crystal & case & theory & remark & core-level N 1s binding energy (from the vacuum level of the adsorbate-free surface, calibrated to one measured line) [eV] & core-level N 1s binding-energy shift (relative to the substrate's own line) [eV] \\
\hline
beta-Si3N4 (0001) (clean surface) & surface N atom (bonded to H and 2 Si; 0.3 Å below the adsorbate-free surface's top heavy atom; one of 2 alike) beside reacted SiH3(NiPr2) (split into C6H14NSi (on N and Si), H (on Si) and 2 × H (on N)), θ = 0.67 nm⁻² & PBEsol ΔSCF on r2SCAN+rVV10 geometries & its lab check passed, but had no case like this; the surface is metastable, as it has a lower form; other products may be lower & 403.28 & 0.47 \\